Simulation summary

alpha-quartz SiO$_{2}$, substitutional niobium on the silicon site, charge -1, spin 1, about C2 symmetry, nucleus: Nb with 4 O at 1.97 to 2.02 Å, part of the defect and with the most spin | r2SCAN on HSE06 geometries (remark: transition-metal guests' couplings missed their lab check; the orbital term is left out, and may be large; in a test radical the isotropic part was over 25% off the all-electron value) | axial ⁹³Nb hyperfine coupling b (A∥ = a + 2b): 23.7 MHz
diamond cubic Si (Fd-3m), Nb on Si's site, charge -1, spin 1, about Td symmetry, nucleus: Nb with 4 Si at 2.50 Å, part of the defect and with the most spin | HSE (remark: transition-metal guests' couplings missed their lab check; the orbital term is left out, and may be large) | axial ⁹³Nb hyperfine coupling b (A∥ = a + 2b): 0.00 MHz
monoclinic HfO$_{2}$ (P2$_{1}$/c, monoclinic), substitutional niobium on the hafnium site, charge -1, spin 1, about C1 symmetry, nucleus: Nb with 7 O at 2.11 to 2.28 Å, part of the defect and with the most spin | DD-PBE0 on HSE06 geometries (remark: transition-metal guests' couplings missed their lab check; the orbital term is left out, and may be large) | axial ⁹³Nb hyperfine coupling b (A∥ = a + 2b): 25.8 MHz